DFT results

Calculations on substitutional O on the P site neighboring substitutional O on the P site in indium phosphide (InP) (charge +1, spin 1/2, about Cs symmetry, nucleus: P with 4 In at 2.56 Å, 6.53 Å from the atom with the most spin, mean of 2 alike) with r2SCAN on HSE06 geometries (remark: this charge is never the stable one; the isotropic part lacks core polarization) yield an isotropic ³¹P hyperfine coupling a of 21.1 MHz and an axial ³¹P hyperfine coupling b (A∥ = a + 2b) of 4.19 MHz.
With r2SCAN on HSE06 geometries, we obtain for substitutional Mg on the Ga site neighboring the H interstitial in gallium phosphide (GaP) (charge -1, spin 1/2, about Cs symmetry, nucleus: P with 1 H at 1.55 Å, 3 Ga at 2.34 to 2.49 Å and 1 Mg at 2.49 Å, 2.49 Å from the atom with the most spin) (remark: this charge is never the stable one; the isotropic part lacks core polarization) an isotropic ³¹P hyperfine coupling a of 488 MHz and an axial ³¹P hyperfine coupling b (A∥ = a + 2b) of -27.3 MHz.